Calculated properties

The reaction Hf(NMe2)4 → HfC8H24N4(H)* (in which the surface's O-H bond parts, with what it took from the surface in brackets; Hf(NMe2)4 = tetrakis(dimethylamido)hafnium) at a full inhibitor layer of 1,2-ethanedithiol (bound by ethanedithiol + OH* → C2H5S2* + H2O; 3.3 per nm²), less one molecule per cell, on a-HfO2 (6.7 OH/nm²) (lateral cell area: 1.19 nm²) was studied in r²SCAN+rVV10 (remark: not checked against measurements; from a constrained structure, not a true saddle; one patch of a glass that a learned potential made), where its transition-state energy (relative to the separated reactants) equals -1.23 eV.